First-principles data

compound	space group	case	functional	result	experiment
Mn2SeTe	P2/m	-1.5% uniaxial strain along [001]	DFT (PBE)	atomic volume 22 Å^3/atom	-
Pb2SnTiO6	R3m	+2% biaxial strain in the (0001) plane	DFT (PBEsol)	computed band gap 2.3 eV	-
monoclinic ordered Sn0.25Si0.75O2	C2, no. 5	+1% [001] uniaxial strain	DFT-LDA	effective mass of electrons 0.68 m_0	-
monoclinic Ga2Al2SiO8	Cm, no. 8	-0.75% equibiaxial strain in (001)	DFT (r2SCAN)	orientationally averaged effective hole mass (harmonic average) 3.791 m_0; total energy per atom referenced to zero strain 1.568 meV/atom; half-trace of the in-plane stress tensor (compression negative) -2.971 GPa	-
Cd5S3Se2	R3m	+2% biaxial strain in the (0001) plane, other dimensions held	DFT (PBEsol)	lowest zone-center optical phonon frequency (negative if imaginary) 26.77 cm⁻¹	-
rhombohedral ScPd4AuZn2	R-3m, no. 166	-	DFT-LDA	D(E) averaged from about 0.2 eV below to about 0.2 eV above EF 0.471 states/eV per atom	-
rhombohedral KNbO3	-	-2% [0001] uniaxial strain	DFT (PBE)	lowest zone-center optical phonon frequency (negative if imaginary) 171.5 cm⁻¹; direction-averaged optical dielectric constant 5.261	unstrained KNbO3 (Amm2): electronic permittivity 4.69
BaCaF2Cl2	R-3m	at 4 GPa	DFT (PBE)	orientationally averaged effective hole mass (harmonic average) 3.362 m_0	-